the (-301) twin boundary in monoclinic HfO2 | DFT-r2SCAN (remark: not checked against measurements; a lower structure may exist) | work of separation 2.70 J/m²
gas-phase reaction cyclo[C(CH(CH3)2)CH2CH2CH(CH3)CH2CH] → cyclo[C(CH(CH3)2)CHCH2CH(CH3)CHCH] + H2 | CCSD(T)//PBE0-D3(BJ) (remark: the same calculation in ωB97M-V missed its lab check on main-group barriers) | activation enthalpy at 298 K (one step) 260.5 kJ/mol
reactant-side complex (gas-phase oxidative addition, Co(CO)2(NO) + SiH2Cl2 → CoH(SiHCl2)(CO)2(NO)), total electron spin 0 | PBE0-D3(BJ)//ωB97X-D3(BJ) (remark: not checked against measurements; spin-contaminated) | enthalpy at 298 K relative to the separated reactants -42.3 kJ/mol
Al (Fm-3m, #225), substitutional V on the Al site at the (111) intrinsic stacking fault | DFT-r2SCAN (remark: this method missed its lab check; the reference site may not be converged) | change in the fault energy per 1% of sites (estimated for a dilute random solution) -1.3 mJ/m²
Rh (Fm-3m, #225), randomly distributed O interstitials, defect-to-lattice-site ratio 5.8:100, frozen ions, orientationally averaged | LDA + Kubo-Greenwood on PBEsol geometries (remark: not checked against measurements) | residual resistivity 22.1 μΩ cm | residual resistivity per defect concentration 3.8 μΩ cm per % of sites
amorphous In-Zn-O with In:Zn = 1:3, Zn atom (bonded to 4 O at 1.99 to 2.10 Å), non-defective cell, melt-quench realization 4 | LAK on r²SCAN geometries (remark: such values missed their lab check; a learned potential made the glass) | quadrupole coupling C_Q of ⁶⁷Zn 20.6 MHz
W_Ga + H near the interface of amorphous Al2O3 on amorphous InGa3Zn2O8, within non-crystalline InGa3Zn2O8, 0.6 Å from interface no. 1 | TASK (remark: one site in one model; one charge is only metastable; the passivant doesn't stay bonded at the defect; includes a wider rearrangement of the stack; an unsure charge correction; the same calculation in HSE06 missed its lab check) | transition level above valence band of amorphous InGa3Zn2O8 (+4/+3) 4.50 eV
amorphous In2O3, O atom (bonded to 3 In; 2.37 Å from the defect) at an O vacancy holding two H (charge 0; as two H on metals; the missing O was bonded to 4 In; nearest metals In at 2.0 Å, In at 2.1 Å, In at 2.9 Å, In at 3.2 Å and In at 3.6 Å) | DFT-r2SCAN (remark: such values missed their lab check; a learned potential made the glass; the structure isn't a minimum in HSE06) | quadrupole coupling C_Q of ¹⁷O 4.08 MHz | field-gradient asymmetry η 0.45
an isolated pair of neutral Y and Hf atoms, lowest electronic state found, spin-unrestricted | scalar-relativistic r²SCAN (remark: spin-contaminated, so the true ground state's may differ) | net number of unpaired spins (2.4 Å apart) 3
amorphous phase of In-Ga-Zn-O with 1:1:4 cation stoichiometry, hydroxyl's O at an O vacancy holding two H (charge +2) | HSE06 on r²SCAN geometries (remark: such values missed their lab check; a learned potential made the glass) | size of the quadrupole coupling C_Q of ¹⁷O (mean over 4 sites) 5.68 MHz | size of the quadrupole coupling C_Q of ¹⁷O (lowest of 4 sites) 5.48 MHz | size of the quadrupole coupling C_Q of ¹⁷O (highest of 4 sites) 5.91 MHz | scatter (1σ) of the size of the quadrupole coupling C_Q of ¹⁷O (over 4 sites) 0.19 MHz
wurtzite GaN, substitutional fluorine impurity at the nitrogen site paired with a gallium monovacancy, M_tot = 1 μ_B at q = +2, M_tot = 2 μ_B at q = +1 | DFT-r2SCAN (remark: the spin is unsure; may be a broken-symmetry spin state; one charge would lose its carrier to a band; such values missed their lab check) | relaxation energy (charge +2, from the geometry of charge +1) 0.35 eV | Huang Rhys factor (charge +2, from the geometry of charge +1) 8.3 | effective phonon energy (charge +2, along the +2/+1 configuration coordinate) 31 meV | relaxation energy (charge +1, from the geometry of charge +2) 0.35 eV | Huang Rhys factor (charge +1, from the geometry of charge +2) 8.4 | effective phonon energy (charge +1, along the +2/+1 configuration coordinate) 30 meV
CCN adsorbed on Si-terminated MnP-type RhSi(011) (axes b < a < c) | RPBE//rev-vdW-DF2 (remark: the same calculation in rev-vdW-DF2 missed its lab check) | formation energy (against CH4(g), NH3(g) and H2(g)) 5.53 eV
amorphous In-Ga-Zn oxide (In:Ga:Zn = 2:2:1), In atom (bonded to 6 O at 2.11 to 2.54 Å), defect-free, quenched sample 3 | HSE06 on r²SCAN geometries (remark: such values missed their lab check, which had only other elements; a learned potential made the glass) | quadrupole coupling C_Q of ¹¹⁵In -122 MHz
gaseous NbOBr3⁺, doublet, cation of: tribromooxoniobium | ωB97X-D3(BJ) | largest Br-Nb-O angle 112 degrees
homogeneous gas-phase protolytic reaction between Pt(CH3)2(CO)2 and HCl producing Pt(CH3)Cl(CO)2 and CH4 | ωB97M-V//ωB97X-D3(BJ) (remark: this method missed its lab check on transition metals' reaction enthalpies) | reaction enthalpy at 298 K -100.7 kJ/mol | Gibbs energy of reaction at 100 °C and 1 bar -98.1 kJ/mol | Gibbs energy of reaction at 200 °C and 1 bar -97.2 kJ/mol | Gibbs energy of reaction at 300 °C and 1 bar -96.2 kJ/mol | Gibbs energy of reaction at 400 °C and 1 bar -95.0 kJ/mol
reaction AlClBr2(g) → AlClBr(g) + Br(g) | B2GP-PLYP-D3(BJ)//ωB97X-D3(BJ) (remark: not checked against measurements) | bond dissociation energy at 0 K 4.17 eV